compound, space group, functional, remark, theoretical bandgap [eV]
Rb2CrF5, Pnma, DFT-HSE06, -, 5.75
Dy2VO5, P21/c, DFT-HSE06, 4f levels left out, 3.03